Simulation summary

crystal; system; method; remark; result
vacuum-separated HfO₂ (100) slab containing 3 cation planes and constructed from the tetragonal structure (space group P42/nmc); Miller indices referred to a 3.6 × 3.6 × 5.2 Å cell, clean surface; r2SCAN+rVV10; "not checked against measurements; the film left that phase as it relaxed, and what it became depends on the search"; "mean bond length of O bound to 2 cations (at the surface) 2.00 Å; mean Bader charge of O bound to 2 cations (at the surface) -1.24 e; mean bond length of O bound to 3 cations (at the surface) 2.12 Å; mean Bader charge of O bound to 3 cations (at the surface) -1.32 e"
free-standing (001) slab of polar orthorhombic (Pca21) ZrO₂ with 6 cation layers; polar axis c, in-plane lattice relaxed, with areas as cut, with 1 × (OH⁻ added on the positive face and H⁺ added on the negative face) per 27 Å² cell; r2SCAN+rVV10; not checked against measurements; "mean bond length of O bound to 2 cations (at the polarization's positive face) 2.00 Å; mean Bader charge of O bound to 2 cations (at the polarization's positive face) -1.29 e; mean bond length of O bound to 4 cations (at the polarization's positive face) 2.22 Å; mean Bader charge of O bound to 4 cations (at the polarization's positive face) -1.37 e; mean bond length of OH bound to 2 cations (at the polarization's positive face) 2.24 Å; mean Bader charge of OH bound to 2 cations (at the polarization's positive face) -0.71 e"
free-standing (001) slab of polar orthorhombic (Pca21) Hf₀.₅Zr₀.₅O₂ with 8 cation layers; (1×2) slab polarized along c, alternating planes of hafnium and zirconium, 1 O²⁻ per 53 Å² cell taken from the negative face and placed on the positive face; r2SCAN+rVV10; not checked against measurements; "mean bond length of O bound to 2 cations (at the polarization's negative face) 2.01 Å; mean Bader charge of O bound to 2 cations (at the polarization's negative face) -1.25 e; mean bond length of O bound to 3 cations (at the polarization's negative face) 2.16 Å; mean Bader charge of O bound to 3 cations (at the polarization's negative face) -1.34 e; mean bond length of O bound to 4 cations (at the polarization's negative face) 2.22 Å; mean Bader charge of O bound to 4 cations (at the polarization's negative face) -1.38 e"